When a bismuth-on-zirconium substitution (Bi(Zr)) in ZrB₂ [P6/mmm] is calculated with r²SCAN, the Bader charge on Bi is 0.94 e, the μ(Bi) is 0 Bohr magnetons, the Ω_rel is 8.2 Å³, the minimum Bi-B distance is 2.63 Å and the minimum Bi-Zr distance is 3.17 Å.
When a bismuth-on-lanthanum substitution (Bi(La)) in hexagonal La₂O₃ [P-3m1] (charge -2, atom: Bi with 4 O at 2.34 to 2.48 Å, part of the defect) is calculated with r²SCAN (remark: metastable, as the same atoms form a lower defect), the ground-state q_Bader(Bi) is 0.75 e.
When vacancy-assisted bismuth migration in ZrN [Fm-3m] (occupying the N lattice site, associated with a missing N atom) is calculated with r²SCAN, the Q_Bader(Bi), lowest-energy state is -1.26 e, the Bi magnetic moment in the lowest-energy configuration is 0 Bohr magnetons, the relaxation volume in the lowest-energy state is 25.7 Å³, the shortest Bi-Zr distance in the lowest-energy state is 2.61 Å and the shortest Bi-N distance in the lowest-energy state is 3.22 Å.
When vacancy-assisted bismuth migration in AlMo₃ [Pm-3n] (occupying the Mo lattice site, associated with a missing Mo atom) is calculated with r²SCAN, the Q_Bader(Bi), lowest-energy state is -0.44 e, the Bi magnetic moment in the lowest-energy configuration is 0 Bohr magnetons, the relaxation volume in the lowest-energy state is 3.9 Å³, the shortest Bi-Al distance in the lowest-energy state is 2.77 Å and the shortest Bi-Mo distance in the lowest-energy state is 2.92 Å.